{"formula": "CrSi4P4", "sg": "P1", "xc": "TASK", "remark": "doubtful: the average over energy may be far from the value at the Fermi level itself, and can even change the other way", "spin polarisation near the Fermi level [%]": -96.27}
{"formula": "CrNaF6", "sg": "Fm-3m", "xc": "BLYP", "spin polarisation near the Fermi level [%]": 99.74, "largest spin moment on one atom [μB]": 0.949}
{"formula": "TaNb2MoCo8", "sg": "P-4m2", "case": "Hf substituting for Nb, 1 in 4", "xc": "r²SCAN", "spin polarisation near the Fermi level [%]": -10.87, "largest spin moment on one atom [μB]": 1.635}
{"formula": "V2Ti2ZrN5(110) surface", "sg": "I4/mmm", "case": "t_film = 6.4 Å", "xc": "r2SCAN+rVV10", "remark": "doubtful", "spin polarisation near the Fermi level [%]": 3.26}
{"formula": "V5S8", "sg": "C2/m", "case": "Ag substituting for V (site 3 of 3), 1 in 10", "xc": "r²SCAN", "spin polarisation near the Fermi level [%]": 85.85, "net spin moment of the cell [μB]": 14, "largest spin moment on one atom [μB]": 1.776}
{"formula": "Al2VTi", "case": "(100)-oriented film, ~8 Å thick ({110} of the parent tetragonal lattice), outermost Al replaced by Tl", "xc": "GGA-PBEsol", "remark": "doubtful", "spin polarisation near the Fermi level [%]": -13.86, "largest spin moment on one atom [μB]": 0.356}
{"formula": "Zn4IrSc5", "sg": "P4/mmm", "case": "Mn_Sc (site 1 of 3), 1 out of 20", "xc": "r²SCAN", "spin polarisation near the Fermi level [%]": -3.74, "largest spin moment on one atom [μB]": 4.143}
{"formula": "Al4Cr", "case": "(101)-oriented film, ~12 Å thick ({215} of the parent tetragonal lattice), outermost Al replaced by In", "xc": "GGA-PBEsol", "remark": "doubtful", "spin polarisation near the Fermi level [%]": -7.73}
{"formula": "Ir4Cu3CaO12", "sg": "Im-3", "case": "Fe_Cu, 1 out of 6", "xc": "TM", "spin polarisation near the Fermi level [%]": 19.08, "net spin moment of the cell [μB]": 1.242, "largest spin moment on one atom [μB]": 2.557}
{"formula": "EuGa4", "sg": "I4/mmm", "case": "neutral Ga interstitial, 25-atom cell", "xc": "GGA-PBEsol", "spin polarisation near the Fermi level [%]": 64.07, "net spin moment of the cell [μB]": 34.56, "largest spin moment on one atom [μB]": 6.806}
{"formula": "FeIr3", "sg": "Pm-3m", "case": "Pt substituting for Ir, 16.7% Pt", "xc": "r²SCAN", "spin polarisation near the Fermi level [%]": 20.52, "net spin moment of the cell [μB]": 7.824}
{"formula": "Al6Rh2Co3Pt", "sg": "Amm2", "xc": "GGA-PBEsol", "remark": "doubtful", "spin polarisation near the Fermi level [%]": 5.77}
{"formula": "Sc3MgS", "sg": "Pm-3m", "case": "Fe_Mg, 1 out of 8", "xc": "optB88-vdW", "spin polarisation near the Fermi level [%]": -2.75, "net spin moment of the cell [μB]": 1.236, "largest spin moment on one atom [μB]": 1.969}
{"formula": "2H-niobium(IV) selenide", "case": "Ti_Nb, 1 out of 8", "xc": "r2SCAN+rVV10", "remark": "doubtful", "spin polarisation near the Fermi level [%]": -35.03, "net spin moment of the cell [μB]": 0.657, "largest spin moment on one atom [μB]": 0.650}
{"formula": "copper(II) aluminate spinel", "case": "Ir_Al, Ir doping level: 25%", "xc": "r2SCAN+D3(BJ)", "spin polarisation near the Fermi level [%]": -79.33, "net spin moment of the cell [μB]": 2, "largest spin moment on one atom [μB]": 0.520}
{"formula": "Fe2CaSi2(101) surface", "sg": "I4/mmm", "case": "t_film = 3.6 Å", "xc": "GGA-PBEsol", "remark": "doubtful", "spin polarisation near the Fermi level [%]": -21.44}
{"formula": "Rh3NiGa2", "sg": "P-3m1", "case": "(11-20) surface, 4.2 Å film", "xc": "r2SCAN+rVV10", "spin polarisation near the Fermi level [%]": -34.00, "largest spin moment on one atom [μB]": 1.045}
{"formula": "Pd8Co", "sg": "I4/mmm", "case": "neutral B_i, 27 atoms per supercell", "xc": "r²SCAN", "remark": "doubtful", "spin polarisation near the Fermi level [%]": -26.95, "net spin moment of the cell [μB]": 11.66}
{"formula": "FeNbY2Si2", "sg": "P-4m2", "case": "Ru_Fe, 1 out of 4", "xc": "r²SCAN", "spin polarisation near the Fermi level [%]": -5.42, "largest spin moment on one atom [μB]": 2.829}
{"formula": "Mn3Hf2Ge", "sg": "R-3m", "case": "neutral V_Hf, 24 atoms per supercell", "xc": "GGA-PBEsol", "remark": "doubtful: the cells may be in different spin or electronic states, so their differences needn't come from the stated change", "spin polarisation near the Fermi level [%]": 5.89, "net spin moment of the cell [μB]": 1.202, "largest spin moment on one atom [μB]": 0.573}
{"formula": "ZnAu2Mn(110) surface", "sg": "Fm-3m", "case": "t_film = 4.4 Å", "xc": "r²SCAN", "remark": "doubtful", "spin polarisation near the Fermi level [%]": -22.16}
{"formula": "CuNiCo2(11-20) surface", "sg": "P3m1", "case": "t_film = 7.4 Å", "xc": "GGA-PBEsol", "remark": "doubtful", "spin polarisation near the Fermi level [%]": -71.45}
{"formula": "plutonium monosilicide (PuSi)", "sg": "Pnma", "case": "Ge_Si, Ge doping level: 25%", "xc": "GGA-PBEsol", "spin polarisation near the Fermi level [%]": 82.96, "net spin moment of the cell [μB]": 23.03, "largest spin moment on one atom [μB]": 4.957}
{"formula": "Al3Fe2Si", "sg": "Fd-3m", "case": "Au_Fe, 1 out of 8", "xc": "mTASK", "remark": "doubtful", "spin polarisation near the Fermi level [%]": 1.73, "largest spin moment on one atom [μB]": 2.069}
{"formula": "CsCl-type FeCo", "xc": "GGA-PBEsol", "spin polarisation near the Fermi level [%]": -66.18, "largest spin moment on one atom [μB]": 2.692, "experiment": "ordered moment 2.8 μB (for Fe, ordered alloy, approximate, neutron diffraction and magnetization)"}
{"formula": "ErIr2Si2", "sg": "I4/mmm", "case": "neutral Er vacancy, 25-atom cell", "xc": "r²SCAN", "spin polarisation near the Fermi level [%]": -54.66, "net spin moment of the cell [μB]": 11.47, "largest spin moment on one atom [μB]": 2.767}
{"formula": "Co7Zr4Ge6", "sg": "Im-3m", "case": "Mn_Zr, Mn doping level: 25%", "xc": "r2SCAN+rVV10", "remark": "doubtful: the run may have ended in a false, metastable or unconverged electronic or spin state", "spin polarisation near the Fermi level [%]": 4.62, "largest spin moment on one atom [μB]": 3.966}
{"formula": "Al5CoTaTi3(110) surface", "sg": "P4mm", "case": "t_film = 7.9 Å", "xc": "r²SCAN", "remark": "doubtful", "spin polarisation near the Fermi level [%]": 2.11}
{"formula": "α′-InAg3", "case": "Cr_Ag, 1 out of 24", "xc": "HSE", "spin polarisation near the Fermi level [%]": -0.55, "largest spin moment on one atom [μB]": 4.278}
{"formula": "NiPdPtCo(100) surface", "sg": "I-4m2", "case": "t_film = 5.6 Å", "xc": "vdW-DF-cx", "remark": "doubtful", "spin polarisation near the Fermi level [%]": -72.70}
{"formula": "perovskite lanthanum titanium trioxide", "sg": "Pnma", "case": "Ni_Ti, 1 out of 8", "xc": "GGA-PBEsol", "spin polarisation near the Fermi level [%]": 22.53, "net spin moment of the cell [μB]": 0.473, "largest spin moment on one atom [μB]": 1.131}
{"formula": "CrAgTe2(11-20) surface", "sg": "R-3m", "case": "t_film = 3.9 Å", "xc": "r2SCAN+rVV10", "spin polarisation near the Fermi level [%]": 100, "largest spin moment on one atom [μB]": 3.421}